Computed values

Formula; Symmetry; Method; Formation enthalpy [eV/atom]
Na11Sb3S16; P1; r2SCAN; -0.86